Computed values

| compound | space group | case | functional | remark | result |
|---|---|---|---|---|---|
| SrSeO4 | P21/c | (001) surface, 6.9 Å film | GGA-PBEsol | - | IP 7.55 eV |
| MgAg6Al | P4/mmm | neutral silver vacancy (V(Ag)) (site 1 of 2), 32-atom simulation cell | HSE | - | electronic density of states near the Fermi level (within about 0.4 eV) 0.257 states/eV per atom |
| Ca2Ir4ZnGa3 | P-4m2 | - | GGA-PBEsol | - | incompressibility 131 GPa |
| YFeF6 | Fm-3m | - | r²SCAN | - | volume 17.3 Å^3/atom |
| BiO2(001) | C2/c | thickness t = 6.6 Å | GGA-PBEsol | - | γ_surf 0.83 J/m^2 |
| Ba3YHf2O9 | P-3m1 | potassium incorporated on the barium sublattice (K(Ba)) (site 1 of 2), with 16.7% potassium | r²SCAN | - | cell parameter a 6.020 Å; lattice parameter c 7.368 Å; mean distance between the dopant and its 12 nearest neighbours 3.031 Å; atomic volume change ΔΩ/Ω0 -0.144 % |
| Ta2Ru3IrAl2(110) | P4mm | thickness t = 6.5 Å | HSE | - | calculated bandgap energy 0.00 eV |
| Sc4AsSe3 | I4/mmm | - | PET-OMat-S (machine-learned potential) | - | isotropic shear modulus μ (Hill approximation) 41.16 GPa; E_Hill 105.4 GPa; c11 188.5 GPa; c12 29.85 GPa; c13 30.05 GPa; c33 164.6 GPa |
| FeRhSe2 | P-4m2 | tellurium incorporated on the selenium sublattice (Te(Se)), with 6.25% tellurium | r2SCAN+D3(BJ) | - | electronic density of states near the Fermi level (within about 0.4 eV) 0.798 states/eV per atom; spin polarization near the Fermi level 13.22 %; largest local magnetic moment (spin contribution) 3.155 μ_B |
| CaP4 | P21/c | neutral phosphorus vacancy (V(P)) (4-fold site), 30-atom simulation cell | LMBJ | - | net μ_spin per cell 1 μ_B; largest local magnetic moment (spin contribution) 0.292 μ_B |
| ZrTi4Se10 | P-3m1 | neutral Ti vacancy (site 1 of 2), 45-atom cell | r2SCAN+D3(BJ) | - | electronic density of states near the Fermi level (within about 0.4 eV) 0.374 states/eV per atom |
| Rh3IrGe4 | Pm | neutral C interstitial, 32-atom cell | r²SCAN | - | largest host-atom relaxation distance 0.407 Å |
| Al4Ti3C6 | R-3m | neutral carbon vacancy (V(C)) (next to 3 Al and 3 Ti), 52-atom simulation cell | HSEsol | - | electronic density of states near the Fermi level (within about 0.4 eV) 0.135 states/eV per atom |
| SrSn4 | Cmcm | (110) surface, 13.7 Å film | HSE | - | workfunction 3.43 eV |
| Mg5Rh6Cu(001) | Immm | thickness t = 6.5 Å | WC | doubtful: it includes the strain energy of another functional's geometry | γ_surf 1.88 J/m^2 |
| sphalerite ZnTe | - | platinum incorporated on the zinc sublattice (Pt(Zn)), site fraction 1/16 | LDA | doubtful: it includes the strain energy of another functional's geometry | energy of substitution 1.79 eV |